monoclinic HfO$_2$($\bar{1}$11) hydroxylated to 2.3 bridged and 2.3 terminal OH groups/nm², Cu atom (in C5H12CuSi; bonded to 2 C, and to 2 O of the surface) of the adsorbed product of the step O-H* + Cu(hfac)(vtms) → O-Cu(vtms)* + Hhfac (vtms = vinyltrimethylsilane), at a coverage of 0.76/nm² | r²SCAN+rVV10 (remark: the product may have lower forms) | copper–carbon bond length 1.96 angstrom | min. Cu-O bond length (to surface) 1.90 angstrom | d$_{max}$(Cu–O) to the surface 1.96 angstrom | height relative to the topmost heavy atom of the surface before adsorption 0.8 angstrom